First-principles data

Compound	Space group	System	Theory	Remark	Result
WZrS2Te2	Pm, monoclinic	-	PBE+D3(BJ)	-	unit cell dimension a 6.160 Å; lattice parameter b 3.403 Å; lattice constant c 13.49 Å; ρ_calc 7.027 g/cm³; average nearest-neighbor distance ⟨d_NN⟩ 2.585 Å; angle β between the conventional lattice vectors a and c 96.55 deg
CuInO2	P3m1, trigonal	(0001) biaxial strain, ε = -0.75%	DFT (LDA)	-	average DOS within approximately ±0.2 eV of the Fermi level 0.417 states/eV per atom; average Fermi velocity 1.954 10⁵ m/s; strain-induced change in total energy 0.920 meV/atom; average of the two in-plane principal stresses (tension taken as positive) -1.448 GPa
Al5C3P	P6_3mc, hexagonal	-	PET-MAD-S 1.6 (machine-learned potential)	without LO-TO splitting	highest phonon wavenumber at q = 0 (without LO–TO splitting) 880 cm-1
LuTmIn2	Fm-3m, cubic	-	DFT-PBE	-	V/N 26.3 Å3/atom